Calculated properties

formula & space group & system & method & remark & calculated largest gap near E$_F$ [eV] & calculated energy gap between occupied and unoccupied states [eV] & net spin magnetic moment per cell [Bohr magnetons] & highest spin moment of any atom [Bohr magnetons] \\
\hline
Ge2S3Se & Cm & I substituting for Se, 16.7% I & HSE06+D3(BJ) & doubtful: it relaxed to a cell whose proportions differ from the given one's by over 8% & 1.636 & 0.493 & 1 & 0.122 \\